Computed values

At the PBEsol level, InGaAl2O6 (space group Cm) shows a D$_{calc}$ of 5.128 g/cm^3, a mean NN distance of 1.851 Å, an a of 12.35 Å, a b of 3.074 Å, a lattice constant c of 5.857 Å and a conventional unit-cell parameter β of 103.0 degrees.

According to PBEsol, ordered ScNbAl$_{1.5}$Ga$_{0.5}$Sb$_2$ (space group #8) has a D$_{calc}$ of 6.546 g/cm^3, a mean NN distance of 2.812 Å, an a of 7.878 Å, a b of 7.963 Å, a lattice constant c of 7.645 Å and a conventional unit-cell parameter β of 104.9 degrees.

At the PBE level, C3 Ge3 Si8 Sn2 (space group #156) shows a D$_{calc}$ of 3.944 g/cm^3, a mean NN distance of 2.202 Å, an a of 3.723 Å, a lattice constant c of 25.12 Å, a Ge–neighbour distance averaged over the 4 closest atoms of 2.322 Å and a C–neighbour distance averaged over the 4 closest atoms of 2.168 Å.

At the PBEsol level, Ag2Al2Se3S (space group C2) shows a D$_{calc}$ of 4.843 g/cm^3, a mean NN distance of 2.375 Å, an a of 12.28 Å, a b of 5.890 Å, a lattice constant c of 5.785 Å and a conventional unit-cell parameter β of 118.0 degrees.

At the rev-vdW-DF2 level, Se1 Te1 W1 (space group #186) shows a D$_{calc}$ of 9.408 g/cm^3, a mean NN distance of 2.617 Å, an a of 3.423 Å, a lattice constant c of 13.58 Å, a Te–neighbour distance averaged over the 3 closest atoms of 2.735 Å and a Se–neighbour distance averaged over the 3 closest atoms of 2.559 Å.

According to LDA, Nb2VB3 (space group I4/mmm) has a D$_{calc}$ of 6.740 g/cm^3, a mean NN distance of 2.179 Å, an a of 3.155 Å, a lattice constant c of 13.33 Å, a V–neighbour distance averaged over the 6 closest atoms of 2.206 Å and a Nb–neighbour distance averaged over the 6 closest atoms of 2.239 Å.

At the PBEsol level, Ca4 Cl1 F7 (space group #215) shows a D$_{calc}$ of 3.083 g/cm^3, a mean NN distance of 2.390 Å, an a of 5.615 Å, a F–neighbour distance averaged over the 4 closest atoms of 2.416 Å and a Cl–neighbour distance averaged over the 4 closest atoms of 2.560 Å.

At the PBEsol level, Zn4Si3GeN8 (space group P1) shows a D$_{calc}$ of 5.228 g/cm^3, a mean NN distance of 1.823 Å, an a of 5.068 Å, a b of 5.290 Å, a lattice constant c of 6.285 Å and a Ge–neighbour distance averaged over the 4 closest atoms of 1.853 Å.